formula  symmetry  case  method  remark  result
diamond cubic Si  No. 227  gold-chromium pair (Au_Si–Cr_i), charge -1, spin 2, about Cs symmetry, nucleus: Si with 3 Si at 2.34 to 2.36 Å, 1 Au at 2.48 Å and 1 Cr at 2.68 Å, 2.68 Å from the atom with the most spin, mean of 2 alike  DD-PBE0 on HSE06 geometries  sensitive to the k-mesh  site spin magnetisation (Voronoi-cell integration) -0.061 electrons
monoclinic HfO2  -  sulfur-tungsten pair (S_O–W_Hf), charge 0, spin 1, on the O site with 3 Hf at a mean 2.08 Å, about C1 symmetry, nucleus: Hf with 7 O at 2.04 to 2.23 Å, 3.49 Å from the atom with the most spin  PBEsol on HSE06 geometries  -  site spin magnetisation (Voronoi-cell integration) 0.006 electrons
zinc-blende GaP  -  zinc-vacancy pair (Zn_Ga–V_P), charge +1, spin 1/2, about C3v symmetry, nucleus: Ga with 4 P at 2.36 to 2.39 Å, 3.68 Å from the atom with the most spin, mean of 6 alike  DD-PBE0 on HSE06 geometries  this charge is never the stable one  site spin magnetisation (Voronoi-cell integration) 0.007 electrons
HfSiO4  No. 141  bismuth dopant on a hafnium site, charge 0, spin 1/2, about D2d symmetry, nucleus: Hf with 8 O at 2.10 to 2.29 Å, 3.65 Å from the atom with the most spin, mean of 4 alike  DD-PBE0 on HSE06 geometries  -  site spin magnetisation (Voronoi-cell integration) -0.003 electrons
4H-SiC  No. 186  rhodium in an interstitial position, 4H polytype, charge +2, spin 1/2, about Cs symmetry, nucleus: Si with 4 C at 1.86 to 1.88 Å, 4.05 Å from the atom with the most spin  DD-PBE0 on HSE06 geometries  -  site spin magnetisation (Voronoi-cell integration) 0.036 electrons
ZnGaInO4  No. 10  cobalt dopant on a gallium site, Ga and Zn ordered in rows, charge -1, spin 3/2, about Cs symmetry, nucleus: Ga with 5 O at 1.85 to 2.20 Å, 3.31 Å from the atom with the most spin, mean of 2 alike  HSE  -  site spin magnetisation (Voronoi-cell integration) 0.003 electrons; local s-channel spin population (PAW-sphere projection) 0.001 electrons; spin-up minus spin-down p occupation in the atom's PAW sphere 0.001 electrons; d contribution to the site's PAW-sphere spin magnetisation 0.001 electrons
zinc-blende GaAs  F-43m  interstitial Ta, charge +2, spin 3/2, about Td symmetry, nucleus: Ta with 4 Ga at 2.67 to 2.68 Å and 6 As at 2.84 Å, part of the defect and with the most spin  DD-PBE0 on HSE06 geometries  -  site spin magnetisation (Voronoi-cell integration) 1.701 electrons
β-Si3N4  P63/m  Bi on Si's site, charge 0, spin 1/2, about Cs symmetry, nucleus: Si with 4 N at 1.67 to 1.75 Å, 1.67 Å from the atom with the most spin, mean of 2 alike  DD-PBE0 on HSE06 geometries  this charge is never the stable one  site spin magnetisation (Voronoi-cell integration) 0.005 electrons
wurtzite AlN  -  palladium dopant on an aluminum site, charge 0, spin 3/2, about C3v symmetry, nucleus: Pd with 4 N at 2.08 to 2.10 Å, part of the defect and with the most spin  PBEsol on HSE06 geometries  -  site spin magnetisation (Voronoi-cell integration) 1.291 electrons
hexagonal La2O3  P-3m1  Hf on La's site next to a vacancy of La, charge +1, spin 1/2, about C1 symmetry, nucleus: La with 8 O at 2.29 to 2.95 Å, 2.79 Å from the atom with the most spin  DD-PBE0 on HSE06 geometries  a lower, rearranged state exists  site spin magnetisation (Voronoi-cell integration) 0.000 electrons
ordered Hf0.5Zr0.5O2  No. 7  carbon-carbon pair (C_O–C_O), polar orthorhombic phase, Hf and Zr in alternate (001) planes, charge -1, spin 1/2, on the O site with 2 Hf and 2 Zr at a mean 2.19 Å and the O site with 2 Hf and 2 Zr at a mean 2.19 Å, about C1 symmetry, nucleus: Hf with 6 O at 2.04 to 2.42 Å and 1 C at 2.56 Å, 2.56 Å from the atom with the most spin  DD-PBE0 on HSE06 geometries  this charge is never the stable one  site spin magnetisation (Voronoi-cell integration) 0.056 electrons
sinoite (Si2N2O)  -  vanadium dopant on a silicon site, charge 0, spin 1/2, about C1 symmetry, nucleus: Si with 1 O at 1.62 Å and 3 N at 1.70 to 1.73 Å, 3.01 Å from the atom with the most spin  PBEsol on HSE06 geometries  -  site spin magnetisation (Voronoi-cell integration) 0.005 electrons
cubic Y2O3  No. 206  silicon-hydrogen pair (Si_Y–H_i), charge +1, spin 1/2, on the Y site with 6 O at a mean 2.28 Å, about C1 symmetry, nucleus: Si with 3 O at 1.66 to 1.67 Å, part of the defect and with the most spin  r2SCAN on HSE06 geometries  this charge is never the stable one  site spin magnetisation (Voronoi-cell integration) 0.370 electrons
C  Fd-3m  Mg on C's site next to O on C's site, charge -1, spin 1/2, about Cs symmetry, nucleus: C with 4 C at 1.50 to 1.56 Å, 1.5 Å from the atom with the most spin  r2SCAN on HSE06 geometries  -  site spin magnetisation (Voronoi-cell integration) -0.011 electrons
rutile SnO2  -  nitrogen-zinc pair (N_O–Zn_Sn), charge +2, spin 1/2, about C1 symmetry, nucleus: Sn with 6 O at 2.03 to 2.21 Å, 3.06 Å from the atom with the most spin  r2SCAN on HSE06 geometries  -  site spin magnetisation (Voronoi-cell integration) 0.010 electrons
ZrSiO4  I41/amd  vacancy of Zr, charge -1, spin 1/2, about C1 symmetry, nucleus: Si with 4 O at 1.61 to 1.70 Å, 1.7 Å from the atom with the most spin  PBEsol on HSE06 geometries  this charge is never the stable one; the state is in doubt  site spin magnetisation (Voronoi-cell integration) -0.005 electrons
diamond-cubic Ge  Fd-3m  Hg on Ge's site, at the measured lattice, charge -1, spin 1/2, about Cs symmetry, nucleus: Ge with 4 Ge at 2.44 to 2.46 Å, 6.23 Å from the atom with the most spin, mean of 2 alike  PBEsol on HSE06 geometries  probably depends on the cell's size; sensitive to the k-mesh  site spin magnetisation (Voronoi-cell integration) 0.026 electrons
MgO  Fm-3m  Na on Mg's site next to interstitial H, charge -1, spin 1/2, about C3v symmetry, nucleus: Mg with 1 H at 1.86 Å and 6 O at 2.09 to 2.19 Å, 1.86 Å from the atom with the most spin, mean of 3 alike  r2SCAN on HSE06 geometries  this charge is never the stable one  site spin magnetisation (Voronoi-cell integration) 0.000 electrons
tetragonal TiSrO3  No. 140  ruthenium dopant on a titanium site, charge 0, spin 1, about C1 symmetry, nucleus: Ru with 6 O at 1.90 to 2.01 Å, part of the defect and with the most spin  HSE  some of the distortion may be the host's own  site spin magnetisation (Voronoi-cell integration) 1.452 electrons; local s-channel spin population (PAW-sphere projection) 0.006 electrons; spin-up minus spin-down p occupation in the atom's PAW sphere 0.004 electrons; d contribution to the site's PAW-sphere spin magnetisation 1.428 electrons
m-ZrO2  -  iridium dopant on a zirconium site, charge +1, spin 1, about C1 symmetry, nucleus: Zr with 7 O at 2.04 to 2.39 Å, 3.37 Å from the atom with the most spin  HSE  the ground state is unsure  site spin magnetisation (Voronoi-cell integration) 0.003 electrons; local s-channel spin population (PAW-sphere projection) 0.002 electrons; spin-up minus spin-down p occupation in the atom's PAW sphere 0.001 electrons; d contribution to the site's PAW-sphere spin magnetisation 0.001 electrons
corundum (Al2O3)  -  chlorine-gallium pair (Cl_O–Ga_Al), charge +2, spin 1/2, about C1 symmetry, nucleus: Al with 6 O at 1.81 to 2.02 Å, 1.86 Å from the atom with the most spin  DD-PBE0 on HSE06 geometries  -  site spin magnetisation (Voronoi-cell integration) -0.011 electrons
monoclinic Ga2O3  -  chlorine-zinc pair (Cl_O–Zn_Ga), charge +1, spin 1/2, on the Ga site with 4 O at a mean 1.84 Å and the O site with 3 Ga at a mean 1.91 Å, about C1 symmetry, nucleus: Ga with 4 O at 1.81 to 1.89 Å, 3.26 Å from the atom with the most spin  HSE  -  site spin magnetisation (Voronoi-cell integration) -0.003 electrons; local s-channel spin population (PAW-sphere projection) -0.002 electrons; spin-up minus spin-down p occupation in the atom's PAW sphere -0.003 electrons; d contribution to the site's PAW-sphere spin magnetisation 0.002 electrons